Simulation summary

According to r2SCAN+rVV10, double perovskite Br₆Cs₂NaY has a formation energy from the elements of -2.1 eV per atom.

At the r2SCAN+rVV10 level, I₂Sn [Pnma] shows a m*_DOS,e of 1.258 m_e, a minimum directional electron effective mass of 0.30 m_e, a maximum directional electron effective mass of 0.693 m_e, an interband spacing to the next-higher band at the electron band edge of 0.27 eV, a m*_DOS,h of 1.774 m_e and a lowest hole effective mass in any crystal direction of 0.842 m_e.

At the HSE06 level, AgI₄O₁₂Rb [C2] shows a calculated direct band gap of 2.46 eV.

According to vdW-DF3-opt2, AuPO3 [C2221] has a magnetization M of 0.0 μB per atom.

At the r2SCAN+rVV10 level, Mo₂PoSe₄ [P3̄m1] shows an in-plane averaged ωp of 5.15 eV.

At the r2SCAN, at 300 K with vibrations level, GdO₈P₂Y [I4̄m2] shows a phonon-corrected volume V at room temperature from the r2SCAN meta-GGA of 12.29 Å³ per atom.

According to PBEsol, PaCoRuSi2 [I-4m2] has a bulk resistivity at room temperature of 37 μΩ·cm.

At the r2SCAN level, PbS₂Sr [P4/mmm] shows a CBM effective mass of 0.20 m_e.